DFT results

We ran HSE on intermetallic Mg4CuGa (I422) and found that its electronic DOS in a window of about ±0.2 eV centered on the Fermi energy is 0.321 states/eV per atom.

We ran HSE on La2YbO4I (P4/mmm) (+3% (001) biaxial strain) and found that its atomic volume is 20 Å³ per atom.

We ran r²SCAN on GaIn5P3Sb3 (Pmm2) (at the lattice parameters of In5GaAs3Sb3) (remark: doubtful) and found that its extinction coefficient at 589 nm is 1.119.

When the strontium yttrium iron oxide SrYFe2O5 (P4/mmm) is calculated with HSE12s, the net magnetization is 1.0 μB/atom.